Computed values

monoclinic BiAlCl6 (P2_1/c)
functional: r²SCAN+rVV10
mean net atomic charge of Bi from Bader analysis: 1.74 e
mean net atomic charge of Al from Bader analysis: 2.46 e
mean net atomic charge of Cl from Bader analysis: -0.70 e

Ti4AlAsN2 (P-6m2)
functional: DFT (r2SCAN)
modulus of rigidity: 114 GPa
tensile modulus: 280 GPa
Poisson's ratio: 0.23
volumetric mass density: 5.13 g/cm3
bulk modulus B: 171 GPa
A_U: 0.20

rhombohedral CeZr2N4 (R-3m)
functional: r²SCAN shifted to the HSE06 gap
index of refraction at 589 nm for light polarized perpendicular to the c-axis: 3.30
refractive index n_c at 589 nm: 3.14

monoclinic Mg3InGa (P2_1/m)
functional: DFT (r2SCAN)
absorption cross section per unit volume of a small sphere in water from 400 to 700 nm: 5.2 μm²/μm³
absorption cross section per unit volume of a small sphere in water from 700 to 1350 nm: 1.6 μm²/μm³

Sr2Ru5B4 (Fmmm)
functional: DFT (r2SCAN)
Sr-site V_zz: -8.58 ×10²¹ V/m²
EFG asymmetry parameter η at the Sr site: 0.83
Sr quadrupolar coupling magnitude: 63.3 MHz
highest NQR transition frequency for Sr: 9.94 MHz
B-site V_zz: 0.88 ×10²¹ V/m²
EFG asymmetry parameter η at the B site: 0.33

tetragonal BaSrMg2Ge2 (P4mm)
functional: DFT (r2SCAN)
intraband plasma frequency: 0.93 eV
√⟨v_F²⟩: 4.19 ×10⁵ m/s
ρλ: 251 ×10⁻¹⁶ Ω m²
smallest principal plasma frequency: 0.51 eV
maximum plasma frequency: 1.08 eV
ρ_0λ along the best axis: 192 ×10⁻¹⁶ Ω m²

tetragonal Rb2Ba6Sb5HO (I4/mcm)
functional: r²SCAN+rVV10
V/N: 36 Å3/atom

monoclinic K2MgPd3F12 (C2/m)
functional: hybrid DFT (HSE06)
calculated bandgap: 0.0 eV

monoclinic SrF4 (C2/m)
functional: DFT (r2SCAN)
elastic constant C11: 162 GPa
elastic constant C12: 41.9 GPa
elastic constant C13: 37.0 GPa
elastic constant C22: 106 GPa
elastic constant C23: 25.7 GPa
elastic constant C33: 25.0 GPa

triclinic C10H26Co3N4O20P4 (P-1)
functional: r²SCAN+U+rVV10
electron DOS mass m_de: 17 m_e
effective density of states in the conduction band at 300 K: 1.8e+21 per cm³
energy offset of the next same-spin conduction band: 0.00 eV
E_CBM(opposite spin) − E_CBM: 0.04 eV
hole mass: 14 m_e
density of states effective mass of holes: 11 m_e

orthorhombic CaAgAuAl2 (Imm2)
functional: DFT (r2SCAN)
resistivity × MFP, worst axis: 12.5 ×10⁻¹⁶ Ω m²

BaPb(BO3)2 (R-3)
functional: DFT (r2SCAN)
elastic constant C11: 182 GPa
elastic constant C12: 76.6 GPa
elastic constant C13: 72.0 GPa
elastic constant C33: 102 GPa
elastic constant C44: 31.8 GPa
elastic constant C14: 14.2 GPa

KMnZrSe3 (Cmcm)
functional: r²SCAN+rVV10
Mn-3d N(E_F) per eV per Mn atom: 0.34
Zr-4d N(E_F) per eV per Zr atom: 1.03
Se-4p N(E_F) per eV per Se atom: 0.063

monoclinic PbVBr4 (C2/m)
functional: hybrid DFT (HSE06)
calculated min. direct gap: 3.00 eV
calculated band-gap energy (incl. SOC): 2.57 eV

orthorhombic Mg2TiO2(BO3) (Pbam)
functional: hybrid DFT (HSE06)
calculated bandgap: 2.8 eV

tetragonal Sr4YTe5 (I4/m)
functional: r²SCAN+rVV10
ε_1 at 633 nm: 4.8
ε_2 at 633 nm: 0.42

tetragonal Zr2Pt2AlSb (I-42d)
functional: DFT (r2SCAN)
electron mass m* in the basal (ab) plane: 1.0 m_e
m_e* along c: 1.0 m_e

triclinic La2Sb2O7 (P1)
functional: DFT (r2SCAN)
V/N: 15 Å3/atom

Zn7Ga (Fm-3m)
functional: DFT (r2SCAN)
ε″ (interband, 3 eV): 14
ε″ (interband, 5 eV): 1.6

orthorhombic MoMnB3 (Cmcm)
functional: DFT (r2SCAN)
ε_1 at 633 nm: -3.7
ε_2 at 633 nm: 23

La3Ag3Sb4 (I-43d)
functional: r²SCAN+rVV10
energy offset between the first and second valence bands: 0.00 eV

orthorhombic MnPt2Ga2 (Pmmn)
functional: DFT (r2SCAN)
enthalpy of formation: -0.6 eV/atom

tetragonal BaSbTe2F (P4/nmm)
functional: r²SCAN+rVV10
electron occupation of the 5p subshell per barium atom: 6.0
centroid of the occupied Ba 5p PDOS (E_VBM = 0): -12.62 eV
electron occupation of the 5s subshell per antimony atom: 1.9
centroid of the occupied Sb 5s PDOS (E_VBM = 0): -9.05 eV
electron occupation of the 5p subshell per antimony atom: 2.7
centroid of the occupied Sb 5p PDOS (E_VBM = 0): -3.51 eV

Na2PdCr2O8 (P-1)
functional: DFT (r2SCAN)
avg. Bader vol. (Na): 8.5 Å³
avg. Bader vol. (Pd): 18.9 Å³
avg. Bader vol. (Cr): 7.1 Å³
avg. Bader vol. (O): 15.9 Å³

orthorhombic Sr2LaInSe5 (Cmc2_1)
functional: r²SCAN+rVV10
energy offset between the first and second valence bands: 0.00 eV

monoclinic Ca5Mn4O9 (Cm)
functional: r²SCAN+U
elastic constant C46: 10.9 GPa

monoclinic Na3In3CrBr8 (C2/m)
functional: hybrid DFT (HSE06)
calculated min. direct gap: 2.79 eV

rhombohedral calcium bismuthide (Ca3Bi2) (R-3c)
functional: r²SCAN shifted to the HSE06 gap+SOC
refractive index in the long-wavelength limit: 3.03
ε_∞: 9.21
index of refraction at 589 nm: 3.65
Δn(λ → ∞): 0.064
optical birefringence at 589 nm: 0.106
direct absorption onset at α = 1 μm⁻¹: 1.10 eV

orthorhombic RuRhPt (Pmmn)
functional: DFT (r2SCAN)
electron occupation of the 4d subshell per ruthenium atom: 7.1
ruthenium 4d band centre (filled states only, Fermi level at zero): -3.18 eV
electron occupation of the 4d subshell per rhodium atom: 8.2
rhodium 4d band centre (filled states only, Fermi level at zero): -3.00 eV
electron occupation of the 5d subshell per platinum atom: 8.8
platinum 5d band centre (filled states only, Fermi level at zero): -4.14 eV

tetragonal TbAu2Si2 (I4/mmm)
functional: DFT (r2SCAN)
intraband plasma frequency: 5.03 eV
√⟨v_F²⟩: 8.50 ×10⁵ m/s
ρλ: 17.3 ×10⁻¹⁶ Ω m²
smallest principal plasma frequency: 4.88 eV
maximum plasma frequency: 5.10 eV
ρ_0λ along the best axis: 15.9 ×10⁻¹⁶ Ω m²

Nb2RhPd6 (C2/m)
functional: DFT (r2SCAN)
CIELAB lightness L*: 82
a* coordinate in CIELAB color space: 0.00
color parameter b*: -1
chroma (C*_ab): 1

rhombohedral Rb3Mn2Br8 (R-3m)
functional: r²SCAN+U+rVV10
Fermi-level density of states: 0.58 per eV per atom